We ran r2SCAN on RuWO4 (I41md) and found that its cell volume per atom is 11 Å³ per atom.
We ran HSE06 on ordered Mg0.5Hg0.5S0.25Se0.75 (P3m1) (-2% equibiaxial strain in (10-10)) and found that its cell volume per atom is 26 Å³ per atom.